Calculated properties

CaSnGe (P3m1) was studied in r2SCAN meta-GGA, where its imaginary part of the interband dielectric function at 3 eV equals 24 and its imaginary part of the interband dielectric function at 5 eV equals 7.3.

Zn₅Ga₂ (Ibam) was studied in r2SCAN meta-GGA, where its imaginary part of the interband dielectric function at 3 eV equals 10 and its imaginary part of the interband dielectric function at 5 eV equals 1.8.

Within r2SCAN meta-GGA, Ba₃Rh₇In₂ (R3̄m) is found to have an imaginary part of the interband dielectric function at 0.5 eV of 53, an imaginary part of the interband dielectric function at 0.75 eV of 45, an imaginary part of the interband dielectric function at 1 eV of 55, an imaginary part of the interband dielectric function at 1.25 eV of 44, an imaginary part of the interband dielectric function at 1.5 eV of 33 and an imaginary part of the interband dielectric function at 2 eV of 20.

Within r²SCAN+rVV10, Y8InSe4 (I4/m) is found to have an imaginary part of the interband dielectric function at 3 eV of 7.0 and an imaginary part of the interband dielectric function at 5 eV of 5.6.